Calculated properties

Formula & Symmetry & System & Theory & Remark & Work function Φ [eV] & experimental value \\
\hline
NiAs2 & C2/c & (001)-oriented surface, 13.1 Å film & DFT-PBE & - & 4.75 & - \\
VGeSn & Fdd2 & (010) surface, 6.7 Å film & DFT-r2SCAN & doubtful & 4.39 & - \\
L12 TaCo3 & Pm-3m & (111) surface, 4.1 Å film & MS2 & - & 4.94 & - \\
Zr2TiSe6 & - & neutral Zr vacancy in a sheet, 36-atom cell & DFT-PBE & - & 5.97 & - \\
LiPt & - & (11-20) film, about 8 Å thick, with Au for the outermost Li & DFT (LDA) & - & 5.14 & - \\
Hf2CSi & Pmn21 & (100) surface, 8.0 Å film & DFT-PBE & - & 3.73 & - \\
NiPt & - & thin film exposing the (110) face, about 8 Å thick ({100} on the underlying cubic axes) & DFT-PBEsol & - & 5.40 & - \\
SrCu2O3 & Pmmn & (100)-oriented surface, 6.0 Å film & DFT-PBE & - & 4.03 & - \\
PtPdSi2 & P21/m & (010)-oriented surface, 3.6 Å film & DFT (LDA) & - & 5.10 & - \\
Pb5S4Se & R-3m & (11-20)-oriented surface, 6.3 Å film & DFT-PBEsol & - & 4.27 & - \\
NbTiO4 & Cmmm & (100)-oriented surface, 13.2 Å film & DFT-PBE & - & 4.85 & - \\
ZrTa2C3 & P-3m1 & (10-10)-oriented surface, 5.5 Å film & SCAN & - & 4.59 & - \\
rock-salt NiH & - & (110)-oriented surface, 15.8 Å film & DFT-PBE & - & 4.46 & - \\
CoNiSi4 & R-3m & (11-20)-oriented surface, 7.5 Å film & DFT-r2SCAN & - & 5.07 & - \\
IrPtAl2 & P4/mmm & (110)-oriented surface, 4.1 Å film & DFT-PBE & - & 4.92 & - \\
MnP-type PtSi & - & (010)-oriented surface, 3.6 Å film & DFT-PBEsol & - & 5.02 & PtSi (Pnma): work function = 5.4 eV (approximate mid-value of reported values) \\
HfNb2CN2 & Imm2 & (010)-oriented surface, 8.8 Å film & DFT-PBEsol & - & 2.95 & - \\
TiWC & P3m1 & (11-20) surface, 4.5 Å film & DFT-PBEsol & - & 3.69 & - \\
TiVSi4 & P2/c & (001)-oriented surface, 8.1 Å film & DFT-PBE & - & 4.14 & - \\
CaF2-type CoSi2 & - & (111)-oriented surface, 12.3 Å film & DFT-PBE & - & 4.91 & CoSi2 (Fm-3m): work function = 4.62 eV (polycrystal) \\
NaInO2 & R-3m & (10-10) surface, 3.8 Å film & WC & - & 5.10 & - \\
Mo4S3Te5 & Pm & 2D form, 2 layers & DFT (LDA) & doubtful & 5.17 & - \\
TiSiGe & F222 & (110)-oriented surface, 6.3 Å film & DFT-PBE & - & 4.56 & - \\
MgRh & - & thin film exposing the (110) face, about 11 Å thick & DFT-PBEsol & - & 4.37 & - \\
NiCu6 & C2/m & (100)-oriented surface, 12.6 Å film & DFT-PBEsol & - & 4.70 & - \\
L11 CuNi & R-3m & (11-20)-oriented surface, 7.4 Å film & DFT-PBEsol & - & 4.63 & - \\
FeSi-type MnSi & - & (001)-oriented surface, 6.8 Å film & PW91 & - & 4.33 & - \\
Li2ZnGe & F-43m & (110)-oriented surface, 10.8 Å film & DFT-r2SCAN & - & 3.29 & - \\
MnZn & Pm-3m & (110)-oriented surface, 10.4 Å film & DFT-PBEsol & - & 4.75 & - \\
Au2Cu2InSn & I4mm & (100)-oriented surface, 6.0 Å film & DFT-PBEsol & - & 4.61 & - \\
TiTaRu2 & P4/mmm & (110)-oriented surface, 4.3 Å film & DFT-PBE & - & 4.38 & - \\
β-Sn3N4 & - & (0001)-oriented surface, 8.6 Å film & DFT-PBE & - & 5.55 & - \\